Simulation summary

When CoPdNi2Ge4 in Pm (+0.75% uniaxial strain along [100]) is calculated with PBEsol, the distance from palladium to the furthest atom in its first coordination sphere is 2.880 Å and the mean lateral strain ε_lat is -0.310 %.
We ran PBEsol on Fe2PtPd3Ni2 in Pmm2 (-0.8% biaxial strain in the (001) plane) and found that its distance from palladium to the furthest atom in its first coordination sphere is 2.744 Å and its (001) out-of-plane strain is 0.949 %.
We ran r²SCAN on PtPdSi2 in Pmn2_1 (at 3 GPa) and found that its distance from palladium to the furthest atom in its first coordination sphere is 2.903 Å and its (V − V0)/V0 is -1.615 %.
We ran LDA on Rb2PdTe2 in Immm (+1.5% biaxial strain in the (001) plane) and found that its distance from palladium to the furthest atom in its first coordination sphere is 2.624 Å and its (001) out-of-plane strain is -0.974 %.
We ran PBE on PdNi3GeSi3 in Pm (at 16 GPa) and found that its distance from palladium to the furthest atom in its first coordination sphere is 2.726 Å and its (V − V0)/V0 is -8.209 %.
When CoPd2Au2Cu in Pm (-1% biaxial strain in the (001) plane) is calculated with PBE, the distance from palladium to the furthest atom in its first coordination sphere is 2.914 Å and the (001) out-of-plane strain is 0.887 %.
When PdSeS in P2_1/c (-0.8% biaxial strain in the (010) plane) is calculated with PBEsol, the distance from palladium to the furthest atom in its first coordination sphere is 2.422 Å and the (010) out-of-plane strain is 1.579 %.
We ran LDA on CoPd3Ni2 in C2/m (-4.5% uniaxial strain along [001]) and found that its distance from palladium to the furthest atom in its first coordination sphere is 2.700 Å and its mean lateral strain ε_lat is 1.681 %.